Computed values

Formula  Space group  Case  Functional  Remark  Result
hexagonal AlB2  P6/mmm, hexagonal  +2.4% uniaxial strain parallel to [11-20]  r2SCAN  -  V/N 8.6 A^3/atom
NaBaSeF  P4/nmm  -  r2SCAN  without LO-TO splitting  ω_max(Γ) 289 cm-1
orthorhombic Cd2Ag3  Immm, orthorhombic  -  PBEsol  -  electronic density of states near the Fermi level (within about 0.2 eV) 0.261 states/eV per atom
VRu2Si  Fm-3m  at 7.5 GPa  PBEsol  not the ground state  V/N 12.3 A^3/atom
hexagonal ZrGaSi  P-6m2, hexagonal  -  LDA  -  V/N 16.4 A^3/atom
trigonal CaAlSnH  P3m1, trigonal  -  LDA  -  lowest optical phonon frequency at Γ (imaginary shown as negative) 135.1 cm-1
hexagonal V3InC2  P6_3/mmc, hexagonal  -  HSE06  -  ΔEf -0.54 eV atom⁻¹
orthorhombic WMoIrPt  Pmmm, orthorhombic  -  PBEsol  -  computed electronic band gap 0.00 eV
KBeSb  P63/mmc  -  r2SCAN  -  reciprocal of the direction-averaged inverse hole effective mass 0.282 mₑ
triclinic NaGaP2Se3S3  P1, triclinic  -  mTASK  doubtful  reciprocal of the direction-averaged inverse hole effective mass 1.472 mₑ
rhombohedral Ba3Sb2S4Te2  R-3m, rhombohedral  -  r²SCAN+rVV10  -  theoretical density 4.991 g/cm3; average nearest-neighbour interatomic distance 3.072 Å; lattice parameter along the a axis 4.364 Å; c 62.86 Å; average nearest-neighbor distance at the 6-coordinate Ba site 3.147 Å
ThTeF2  Pmmn  -  PET-OMat-S (machine-learned potential)  -  lowest optical phonon frequency at Γ (imaginary shown as negative) 54.63 cm-1